Simulation summary

PET-OMat-S (machine-learned potential) run on BiSbSeTe₂ (space group R3m) (remark: doubtful: it includes the strain energy of another functional's geometry) finished: heat of formation = -0.18 eV/atom
RPBE run on TiHfCN (space group P4/mmm), (110) surface, 9.0 Å film finished: density of states within about 0.2 eV of the Fermi energy = 0.256 states/eV per atom